Computed values

Task: estimate the r²SCAN result for VO(PO4) (vanadium oxyphosphate) (C2/c).
Answer: mean Bader basin volume (V) 6.1 Å³, mean Bader basin volume (P) 2.7 Å³ and mean Bader basin volume (O) 13.9 Å³